Calculated properties

LuFeO3 (Cmcm, no. 63); r2SCAN+U; total magnetic moment per atom 0.00 μB per atom [expt.: LuFeO3 (orthoferrite, Pnma): saturation moment per atom 0.0108 μB (in a saturating field, weak ferromagnetic moment of canted antiferromagnet)]